DFT results

Q: What does PBEsol+DMFT give for TbRu2B2 (space group I4/mmm, tetragonal)?
A: The maximum PM-phase persistent d-shell moment is 0.114 μ_B, the maximum short-time (τ = 0) d-shell moment is 1.494 μ_B and the m*/m_band is 1.103.